crystal	case	functional	remark	result
gas-phase ligand-exchange reaction SiH2ClCH2CH3 + Zn(C2H5)2 → SiH2(CH2CH3)2 + Zn(C2H5)Cl	-	CCSD(T)//ωB97X-D3(BJ)	not checked against measurements	reaction enthalpy at 298 K -64.8 kJ/mol
Ta(CH3O)I4 + CH3OH → Ta(CH3O)2I3 + HI (gas-phase protonolysis)	-	r2SCAN-D4//ωB97X-D3(BJ)	the same calculation in ωB97M-V missed its lab check on transition metals' reaction enthalpies	reaction enthalpy at 298 K -56.3 kJ/mol
gas-phase ligand exchange Ru(MeCp)2 + AlCl3 → Ru(MeCp)Cl + Al(MeCp)Cl2	-	ωB97M-V//ωB97X-D3(BJ)	not checked against measurements	reaction enthalpy at 298 K 241.1 kJ/mol; Gibbs energy of reaction at 100 °C and 1 bar 224.1 kJ/mol; Gibbs energy of reaction at 200 °C and 1 bar 220.3 kJ/mol; Gibbs energy of reaction at 300 °C and 1 bar 216.5 kJ/mol; Gibbs energy of reaction at 400 °C and 1 bar 212.9 kJ/mol
the gas-phase protolysis Si(CH3)4 + CH3C(O)OH → Si(CH3)3(OC(CH3)(O)) + CH4	-	ωB97M-V//ωB97X-D3(BJ)	-	reaction enthalpy at 298 K -108.8 kJ/mol; Gibbs energy of reaction at 100 °C and 1 bar -103.7 kJ/mol; Gibbs energy of reaction at 200 °C and 1 bar -101.7 kJ/mol; Gibbs energy of reaction at 300 °C and 1 bar -99.5 kJ/mol; Gibbs energy of reaction at 400 °C and 1 bar -97.2 kJ/mol
gas-phase ligand-exchange reaction YCl3 + AlH(CH3)2 → YHCl2 + Al(CH3)2Cl	-	r2SCAN-D4//ωB97X-D3(BJ)	not checked against measurements	reaction enthalpy at 298 K 61.0 kJ/mol
the gas-phase ligand exchange ZnCl2 + SiH2I2 → ZnClI + SiH2ClI	-	PBE0-D3(BJ)//ωB97X-D3(BJ)	not checked against measurements	reaction enthalpy at 298 K -35.3 kJ/mol
abstraction Ta(CH3)3Cl2(g) + GeH3(g) → Ta(CH3)3Cl(g) + GeH3Cl(g)	-	CCSD(T)//ωB97X-D3(BJ)	the same calculation in ωB97M-V missed its lab check on transition metals' reaction enthalpies; strong spin-orbit coupling is left out	reaction enthalpy at 298 K 21.0 kJ/mol
gas-phase addition reaction of OsO4 with BCl3 giving OsO3(BCl2O)Cl	-	CCSD(T)//ωB97X-D3(BJ)	not checked against measurements	reaction enthalpy at 298 K 22.1 kJ/mol
abstraction RuH2(PF3)4(g) + OH(g) → RuH(PF3)4(g) + H2O(g)	-	ωB97M-V//ωB97X-D3(BJ)	this method missed its lab check on transition metals' reaction enthalpies	reaction enthalpy at 298 K -164.4 kJ/mol; Gibbs energy of reaction at 100 °C and 1 bar -167.9 kJ/mol; Gibbs energy of reaction at 200 °C and 1 bar -168.7 kJ/mol; Gibbs energy of reaction at 300 °C and 1 bar -169.4 kJ/mol; Gibbs energy of reaction at 400 °C and 1 bar -170.0 kJ/mol
the gas-phase protolysis Si(CH3)4 + CH3CH2OH → Si(CH3)3(OCH2CH3) + CH4	-	CCSD(T)//ωB97X-D3(BJ)	-	reaction enthalpy at 298 K -110.6 kJ/mol
HfCl4 + CH3CH2OH → Hf(CH3CH2O)Cl3 + HCl (gas-phase protonolysis)	-	PW6B95-D3(BJ)//ωB97X-D3(BJ)	the same calculation in ωB97M-V missed its lab check on transition metals' reaction enthalpies	reaction enthalpy at 298 K -6.7 kJ/mol
gas-phase abstraction Cu(P(CH3)3)(acac) + O → Cu(P(CH2)(CH3)2)(acac) + OH	acac: acetylacetonate	PBE0-D3(BJ)//ωB97X-D3(BJ)	the same calculation in ωB97M-V missed its lab check on transition metals' reaction enthalpies	reaction enthalpy at 298 K -24.1 kJ/mol